First-principles data

With PBEsol ΔSCF on r²SCAN+rVV10 geometries, we obtain for a surface Zr atom (bonded to 6 O, and to As of the adsorbate; 1.1 Å below the adsorbate-free surface's top heavy atom) beside intact adsorbed AsH3 on clean m-ZrO$_{2}$($\bar{1}$11) (0.75 nm⁻² coverage) (remark: its lab check passed, but had no case like this; its calibration, in a metal, may not carry over; less sure for a transition metal in a compound) a Zr 3d5/2 binding energy (referenced to the vacuum level of the adsorbate-free surface, calibrated to one measured line) of 186.53 eV.